Computed values

Ca2OCl2 [No. 72]
functional: GW (G0W0 from r2SCAN)
computed bandgap: 6.65 eV

GaBa2NaSe4 [No. 62]
functional: r2SCAN meta-GGA
formation energy from the elements: -1.67 eV per atom

Hf5GaN8 [No. 216]
functional: GGA-PBEsol
rigidity modulus: 86 GPa
elastic modulus: 226 GPa

CoMn2B [No. 62], double counting: fixed, bands: r2scan, kelvin: 600
functional: r2SCAN+DMFT at 600 K with a fixed double counting, paramagnetic, with an assumed rate for phonons
ρ(T = 600 K) calculated within DMFT: 120 μΩ·cm
thermopower at 600 K from DMFT: 0.0 uV/K

Tl5SrTiNbSe8 [P21212], (001) surface
functional: r2SCAN+rVV10
surface energy γ: 0.28 J/m^2

ScYLiNaSeS3 [No. 166], (0001) face
functional: r2SCAN meta-GGA
surface energy γ: 0.37 J/m^2

beta-Zn3(PO4)2 [P21/c]
functional: r2SCANh
computed direct band gap: 5.04 eV
volumetric mass density: 4.40 g/cm^3
experimental value: Zn3(PO4)2 (monoclinic): density = 4 g/cm³ (288 K)

MoNb3Cs3Te8 [No. 194]
functional: r2SCAN+rVV10 with independent particles and HSE06's gap
polarization anisotropy of the absorption onset: 0.40 eV
high-frequency dielectric constant ε_∞ in the independent-particle approximation: 11.04
maximum theoretical power conversion efficiency (PCE) of a solar absorber layer 500 nm thick: 20.3 %
α(589 nm): 21.79 per μm

Ge6As2P6Se3 [P31m]
functional: r2SCAN+D4
volumetric mass density: 4.17 g/cm^3
energy above the convex hull of competing phases: 71 meV atom⁻¹

Ni3As [No. 139]
functional: GGA-PBEsol
rigidity modulus: 77 GPa
elastic modulus: 205 GPa

TlYSiO4 [Pnma]
functional: r2SCAN meta-GGA
computed bandgap: 3.36 eV

YCa3O4 [No. 139], (100) face
functional: r2SCAN meta-GGA
work function φ: 3.14 eV